{"formula": "Ag₂ZnSb", "sg": "Pnma, orthorhombic", "xc": "r²SCAN+rVV10", "ρ [g/cm³]": 8.73, "energy above the convex hull of competing phases [meV atom⁻¹]": 110, "atomization energy per atom [eV atom⁻¹]": 2.63, "DOS at the Fermi level [per eV per atom]": 0.25}
{"formula": "CuInSn2SiN4", "sg": "P21/c", "xc": "r²SCAN+rVV10", "ρ [g/cm³]": 6.31, "energy above the convex hull of competing phases [meV atom⁻¹]": 142, "atomization energy per atom [eV atom⁻¹]": 4.44}
{"formula": "EuYBiAuO₆", "sg": "P1̄, triclinic", "xc": "DFT-r2SCAN", "ρ [g/cm³]": 8.42, "energy above the convex hull of competing phases [meV atom⁻¹]": 18, "atomization energy per atom [eV atom⁻¹]": 5.07, "DOS at the Fermi level [per eV per atom]": 0.28}
{"formula": "Ti₃TcO₈", "sg": "C222, orthorhombic", "xc": "DFT-r2SCAN", "ρ [g/cm³]": 4.40, "energy above the convex hull of competing phases [meV atom⁻¹]": 48, "atomization energy per atom [eV atom⁻¹]": 6.45}